First-principles data

Crystal	Functional	Result
Cr₂AlC (0001)/Ti₆Ge₅ (110) interface	r2SCAN+rVV10	W_sep 4.68 J/m2; shortest interatomic distance across the interface 2.30 Å; contact potential difference V_CPD 0.164 eV
Ti₂AlC (0001)/BaAu₂O₄ (110) interface	r2SCAN+rVV10	shortest interatomic distance across the interface 1.89 Å; interface dipole Δ -0.410 eV